gas-phase dissociation Se(NMe2)2 → Se(NMe2) + NMe2
functional: r²SCAN-D4//ωB97X-D3(BJ)
remark: not checked against measurements
bond dissociation energy at 0 K: 1.54 eV

gas-phase AlH2(AsH3) fragmenting into AlH(AsH3) and atomic hydrogen
functional: ωB97M-V//ωB97X-D3(BJ)
remark: not checked against measurements
bond dissociation energy at 0 K: 2.15 eV

gas-phase C2F3I fragmenting into C2F3 and atomic iodine, parent molecule: trifluoroiodoethylene
functional: B2GP-PLYP-D3(BJ)//ωB97X-D3(BJ)
remark: not checked against measurements
bond dissociation energy at 0 K: 2.88 eV

gas-phase dissociation triaz → (CH3)2CHNNNC(CH3)2 + H, parent molecule: the neutral radical of the 1,3-diisopropyltriazenido ligand
functional: B2GP-PLYP-D3(BJ)//ωB97X-D3(BJ)
remark: not checked against measurements
bond dissociation energy at 0 K: 1.33 eV

dimer-to-monomer reaction (GaI3)2 → GaI3 + GaI3 in the vapor phase
functional: B2GP-PLYP-D3(BJ)//ωB97X-D3(BJ)
remark: not checked against measurements
bond dissociation energy at 0 K: 0.99 eV

gas-phase RhH(OAc)2 fragmenting into Rh(OAc)2 and atomic hydrogen
functional: B2GP-PLYP-D3(BJ)//ωB97X-D3(BJ)
remark: not checked against measurements
bond dissociation energy at 0 K: 2.57 eV

the gas-phase dissociation Ti(SiMe3)Cl3 → TiCl3 + SiMe3
functional: B2GP-PLYP-D3(BJ)//ωB97X-D3(BJ)
remark: not checked against measurements
bond dissociation energy at 0 K: 2.09 eV

gas-phase dissociation Ru(CO)(PMe3) → Ru(CO) + PMe3
functional: PBE0-D3(BJ)//ωB97X-D3(BJ)
remark: not checked against measurements; a ground state's spin is unsure
bond dissociation energy at 0 K: 1.79 eV

gas-phase OsH2 fragmenting into OsH and atomic hydrogen
functional: PBE0-D3(BJ)//ωB97X-D3(BJ)
remark: not checked against measurements
bond dissociation energy at 0 K: 2.86 eV

vapor-phase MoO2Cl(NH2) splitting into neutral MoO2Cl and NH2 fragments
functional: PBE0-D3(BJ)//ωB97X-D3(BJ)
remark: not checked against measurements
bond dissociation energy at 0 K: 3.89 eV

gas-phase MoF homolysis to Mo and F
functional: r²SCAN-D4//ωB97X-D3(BJ)
remark: not checked against measurements
bond dissociation energy at 0 K: 4.82 eV

gas-phase dissociation Ta(NEt)Cl3 → TaCl3 + NEt
functional: PBE0-D3(BJ)//ωB97X-D3(BJ)
remark: not checked against measurements; a ground state's spin is unsure
bond dissociation energy at 0 K: 6.07 eV